* Rh(hfac)(CO)2 adsorbed on Rh(211) precovered with 1.1 hfac per nm², 1.78 nm² cell, hfac: hexafluoroacetylacetonate: rev-vdW-DF2 maximum C-C bond length within the adsorbate 1.53 Å, maximum C–F bond distance in the adsorbate 1.37 Å